Compound  Symmetry  System  Method  Remark  Largest single-site spin moment (m_max) [μ_B]
Y2O2BrI  P4mm  Te substituting for Br, 1 in 4  rVV10  doubtful: differences from other cells or methods may come from unequal k-meshes, smearings or other settings  0.567